Computed values

Q: What does r2SCAN give for a neutral vanadium vacancy (Vac_{V}) in Ti3V2Si3 (space group P63/mcm, hexagonal) (32-atom supercell, elemental reference states)?
A: The formation energy is 2.95 eV.

Task: estimate the SevenNet-0 (machine-learned potential) result for Cs2PbCdBrCl5 (space group Pmmm).
Answer: formation energy -1.54 eV per atom

Q: What does PBEsol give for substitutional aluminum on the silicon site (Al_{Si}) (site 4 of 4) in ordered Sn0.2Si0.8C (space group R3m, rhombohedral) (1 of 16 replaced)?
A: The lattice constant a is 3.177 Å, the lattice constant c is 39.39 Å, the mean distance from the doped site to its 4 nearest neighbours is 1.987 Å and the change in volume per atom is 0.656 %.

Task: estimate the LDA result for the (11-20) surface of RbScO2 (space group R-3m, rhombohedral) (6.4 Å thick film).
Answer: calculated smallest direct gap 2.736 eV

Q: What does LDA give for a neutral Ga interstitial in Ti2GaAs3 (space group P-6m2) (24-atom cell) (remark: doubtful: the cells may differ in a second way, such as a distortion that only some of them made, so their differences needn't come from the stated change)?
A: The density of states within about 0.4 eV of the Fermi level is 0.494 states/eV per atom.

Task: estimate the r2SCAN+SOC result for ThTiB4 (space group Cmmm, orthorhombic).
Answer: density of states within about 0.4 eV of the Fermi level 0.299 states/eV per atom

Q: What does SevenNet-0 (machine-learned potential) give for TaPbSe2 (space group P-6m2)?
A: The formation energy is -0.66 eV per atom.

Q: What does PBE+D3(BJ) give for HfTe2 (space group P-3m1, trigonal)?
A: The density of states within about 0.2 eV of the Fermi level is 0.301 states/eV per atom and the mean Fermi velocity is 5.115 10⁵ m/s.

Q: What does SevenNet-l3i5+D3(BJ) (machine-learned potential) give for the (100) surface of YSc2In3N6 (space group C2/m) (7.0 Å film)?
A: The surface energy is 1.35 J/m².

Q: What does r2SCAN give for neutral antisite indium on the scandium sublattice (In_{Sc}) (site 3 of 3) in ordered Sc0.5In0.5N (space group Pmm2, orthorhombic) (24-atom supercell, elemental reference states)?
A: The formation energy is 4.31 eV.

Q: What does PBEsol give for the (11-20) surface of WCr2P3 (space group P-6m2, hexagonal) (4.7 Å thick film) (remark: doubtful)?
A: The surface energy is 2.44 J/m².

Q: What does PBE give for the (100) surface of NbTa (space group Cmmm) (9.8 Å film)?
A: The work function is 3.64 eV.

Q: What does PBE give for the (10-10) surface of AgLiCl2 (space group R-3m, rhombohedral) (5.4 Å thick film)?
A: The ionization potential is 5.90 eV.

Task: estimate the PBE result for a thin film exposing the (001) face of Ni2Cu3 (parent-cubic {110} orientation, thickness of about 13 Å, with replacement of the outermost nickel by cobalt) (remark: doubtful).
Answer: net magnetic moment 0.42 μB per atom

Task: estimate the PBE result for Sc2GaAlO6 (space group R3).
Answer: lattice constant a 5.163 Å and lattice constant c 13.67 Å

Task: estimate the r2SCAN result for the (001) surface of C49 ZrSi2 (9.1 Å thick film).
Answer: density of states within about 0.2 eV of the Fermi level 0.361 states/eV per atom

Task: estimate the PBE+D3(BJ) result for substitutional vanadium on the tungsten site (site 1 of 2) in TaW2ReSe8 (space group Pmm2, orthorhombic) (1 of 4 replaced).
Answer: lattice constant a 3.335 Å, lattice constant b 12.42 Å, lattice constant c 5.726 Å, mean distance from the doped site to its 6 nearest neighbours 2.501 Å and change in volume per atom -0.212 %

Q: What does PBEsol give for the (10-10) surface of hcp Ru (space group P63/mmc) (9.3 Å film)?
A: The density of states within about 0.2 eV of the Fermi level is 1.275 states/eV per atom.

Q: What does PET-OMat-S (machine-learned potential) give for MnZnOS (space group P3m1)?
A: The volume is 17.2 Å³ per atom.

Task: estimate the PET-OMat-S (machine-learned potential) result for NaCoF4 (space group Cmmm, orthorhombic) (remark: without LO-TO splitting).
Answer: highest zone-center phonon frequency 560 cm⁻¹

Task: estimate the PBEsol result for substitutional barium on the lanthanum site (Ba_{La}) in La2ZnTiO6 (space group R-3, rhombohedral) (1 of 6 replaced).
Answer: lattice constant a 5.612 Å, lattice constant c 13.42 Å, mean distance from the doped site to its 3 nearest neighbours 2.645 Å and change in volume per atom 0.815 %

Task: estimate the PET-OMat-S (machine-learned potential) result for the (111) surface of L12 Ni3Fe (space group Pm-3m) (4.1 Å film).
Answer: surface energy 2.05 J/m²

Task: estimate the PBEsol result for In2Ga2Al2SbAs5 (space group C2, monoclinic).
Answer: calculated band gap 0.26 eV

Q: What does PBEsol give for the (11-20) surface of TiCuAl3 (space group P3m1, trigonal) (8.3 Å thick film)?
A: The surface energy is 1.41 J/m².